DFT-r2SCAN run on PdNb6W (I4/mmm) finished: resistivity at 300 K = 22.7 μΩ cm
DFT-r2SCAN run on InMn2AgTe4 (I-42m), (001) biaxial strain, ε = -0.75% finished: largest spin moment on one atom = 4.448 μB, energy relative to the unstrained cell = 0.456 meV/atom, mean in-plane stress, positive in tension = -0.297 GPa
r2SCAN+D4 run on Ca2BaSeO6 (R-3), (0001) biaxial strain, ε = +2% finished: mean electronic relative permittivity = 3.554, long-wavelength refractive index (mean over directions) = 1.885, birefringence (extraordinary less ordinary index) = -0.015
HSEsol run on Sr3Al2As4 (C2/c) finished: calculated smallest direct gap = 1.753 eV
DFT (LDA) run on ordered ZnIn0.5Ga1.5O4 (R-3m) (remark: doubtful) finished: hole mass (harmonic mean over directions) = 2.872 m_e
MS0 run on V2Au (C2/m) finished: density of states within about 0.2 eV of the Fermi level = 1.029 states/eV per atom
DFT-r2SCAN run on Pd7Ti (Fm-3m), (001) in-plane biaxial strain of +3%, no out-of-plane cell relaxation finished: lowest optical phonon at the zone centre (negative if imaginary) = -47.05 cm⁻¹
DFT (LDA) run on Hf3CN2 (Immm) finished: density of states within about 0.2 eV of the Fermi level = 0.260 states/eV per atom